First-principles data

tetragonal Ni$_{4}$Pt (#87) / HSE / calculated bandgap: 0.00 eV